1. protolytic elimination of CH3OH from SiF(OCH3)3 + HF to form SiF2(OCH3)2 in the gas phase: r²SCAN-D4//ωB97X-D3(BJ) reaction enthalpy ΔHr (298 K) -36.8 kJ mol⁻¹
2. O_i near the SiO2/4H-SiC(1-100) interface, 0.0 Å into the 4H-SiC from interface 2, bonded to 2 Si at charge +1, bonded to 2 Si at charge -2: r²SCAN (remark: one site in one model; one charge is only metastable; its rebonding leaves an atom further out short of a bond; the defect moves or rebonds away from this site; its depth differs with its charge; the same calculation in HSE06 missed its lab check) position of the 0/-1 charge transition level relative to the valence-band maximum of 4H-SiC 2.84 eV
3. cubic yttria in Ia-3, Hf–vacancy defect pair (Hf_Y–V_Y), charge -1, spin 1/2, on the Y site with 6 O at a mean 2.28 Å and the Y site with 6 O at a mean 2.28 Å, about C1 symmetry, nucleus: O with 3 Y at 2.28 to 2.40 Å, with the most spin: r²SCAN on HSE06 geometries (remark: this charge is never the stable one; in a test radical the isotropic part was over 25% off the all-electron value) ¹⁷O Fermi contact term -84.9 MHz, ¹⁷O anisotropic hfi parameter (A∥ − a)/2 -114 MHz
4. trimolybdenum silicide in Pm-3n, substitutional La on the Si site (La_Si), rich limits from the elemental reference phases or the onset of spontaneous vacancy formation, neglecting secondary compound phases: r²SCAN (remark: not checked against measurements) defect formation energy of dissolved La, Mo-rich chemical potentials, bulk La reference 5.33 eV, defect formation energy of dissolved La, Si-rich chemical potentials, bulk La reference 6.66 eV
5. niobium trialuminide in I4/mmm, Au diffusion by exchange with a vacancy, on the Al sublattice, in a pair with one Al vacancy: r²SCAN Q_Bader(Au), lowest-energy state -2.38 e, magnetic moment of the gold atom in the minimum-energy configuration 0 μB, ΔV_rel (ground state) 0.7 Å^3, shortest Au–Al interatomic distance in the most stable configuration 2.68 Å, shortest Au–Nb interatomic distance in the most stable configuration 2.94 Å
6. cubic lanthana, substitutional Sb on the La site (Sb_La), at the 8a Wyckoff position with 6 O nearest neighbours, average distance 2.45 Å: HSE06 highest thermodynamically stable charge state 2 e, minimum stable charge q_min -2 e
7. protolytic elimination of HCl from Nb(CH3)3Cl2 + CH3OH to form Nb(CH3O)(CH3)3Cl in the gas phase: PW6B95-D3(BJ)//ωB97X-D3(BJ) (remark: the same calculation in ωB97M-V missed its lab check on transition metals' reaction enthalpies) reaction enthalpy ΔHr (298 K) -10.9 kJ mol⁻¹
8. Zn_6 cluster on monolayer MoSe2, best structure from the search, no reaction with the substrate: rev-vdW-DF2 (remark: the same calculation in r2SCAN+rVV10 missed its lab check; a larger cell may hold a lower, longer shape) energy released per atom when isolated adatoms aggregate into the cluster (positive if exothermic) 0.21 eV, adatom detachment energy (one atom, final state an isolated adatom) 0.45 eV, E/atom above the bulk metal 0.73 eV, Eb = (E_slab + n E_atom − E_cluster/slab)/n 0.37 eV, energy required to break up into separate 4- and 2-atom clusters on the surface 0.61 eV, energy required to break up into separate 3- and 3-atom clusters on the surface 0.51 eV
9. HfZrO4 in Pc, F on O's site next to La on Hf's site, polar orthorhombic phase, Hf and Zr in alternate (001) planes, charge -1, spin 1/2, on the O site with 1 Hf and 2 Zr at a mean 2.11 Å, about C1 symmetry, nucleus: F with 2 Zr at 2.16 to 2.19 Å and 1 La at 2.44 Å, part of the defect, 2.16 Å from the atom with the most spin: HSE06 integrated spin magnetization in the atom's Voronoi volume 0.014 electrons, site-projected net spin of p character (PAW sphere) 0.001 electrons
10. transition state of the gas-phase ligand exchange Ni(EtCp)2 + AlCl3 → Ni(EtCp)Cl + Al(EtCp)Cl2, triplet pathway, step 1 of 2: ωB97X-D3(BJ) r(Ni–C) of the scissile bond 2.15 Å, MBO of the Ni–C bond that breaks in the reaction 1.08, r(Al–Cl) of the scissile bond 2.14 Å, MBO of the Al–Cl bond that breaks in the reaction 1.03, nickel–chlorine distance for the bond that the reaction forms 3.09 Å, nickel-chlorine bond order from Mayer analysis for the bond that the reaction forms 0.12
11. 4H-silicon carbide in P6_3mc, pair made of C on the Si site and substitutional vanadium on the Si site, 4H polytype, charge 0, spin 1/2, on the quasi-cubic site of Si and the quasi-cubic site of Si, about C1 symmetry, nucleus: Si with 4 C at 1.87 to 1.89 Å, 3.15 Å from the atom with the most spin: r²SCAN on HSE06 geometries integrated spin magnetization in the atom's Voronoi volume 0.010 electrons
12. gaseous MoH2F3, name: trifluorodihydridomolybdenum: G0W0@ωB97X-D3(BJ)//ωB97X-D3(BJ) (remark: not checked against measurements) ionization energy of occupied level 1, counted from the highest, degenerate levels grouped 9.7 eV, ionization energy of occupied level 2, counted from the highest, degenerate levels grouped 11.0 eV, ionization energy of occupied level 3, counted from the highest, degenerate levels grouped 11.3 eV, ionization energy of occupied level 4, counted from the highest, degenerate levels grouped 14.6 eV, ionization energy of occupied level 5, counted from the highest, degenerate levels grouped 14.8 eV, ionization energy of occupied level 6, counted from the highest, degenerate levels grouped 14.9 eV